DFT-LDA gives Li3FeN2 in Ibam an energy of formation of -0.7 eV/atom. r2SCAN+rVV10 gives Au3SeF in P-1 an energy of formation of -0.4 eV/atom.